Computed values

rev-vdW-DF2 predicts that the dissociation of adsorbed CH3OH into adsorbed CH3O and H on Ru(0001) with 1.3 preadsorbed ethylbenzene molecules per nm² (1.59 nm² cell, PhEt: ethylbenzene) (remark: this method missed its lab check on clean surfaces' barriers; any barrier to entering the layer is left out) has an energy of the transition state relative to the gas-phase reactant of -0.08 eV.

optB88-vdW//rev-vdW-DF2 gives the reaction Mo(PhEt)2* → Mo(cyclo[C(CHCH3)CHCHCHCHCH])(PhEt)* + H* on Mo(110) precovered with 4.6 H per nm² (1.75 nm² cell, PhEt: ethylbenzene) (remark: the same calculation in rev-vdW-DF2 missed its lab check on clean surfaces' barriers; any barrier to entering the layer is left out) an energy of the transition state relative to the gas-phase reactant of -1.57 eV.